{"formula": "Mo2S8TaTi", "sg": "P3m1", "xc": "PBE+D3(BJ)", "calculated energy gap [eV]": 0.00}
{"formula": "cesium calcium bromide (CsCaBr3)", "sg": "P63/mmc", "xc": "LAK", "calculated energy gap [eV]": 4.87}
{"formula": "Al3As4Ga", "sg": "Pmm2", "expt.": "Ga0.25Al0.75As (alloy, F-43m): band gap 2.0 eV (300 K, indirect, Schottky barrier photoresponse)", "xc": "DFT-PBEsol", "calculated energy gap [eV]": 0.00}
{"formula": "La4O3S3", "sg": "P2/m", "case": "at a pressure of 3 GPa", "xc": "PBEsol+D3(BJ)", "calculated energy gap [eV]": 1.06}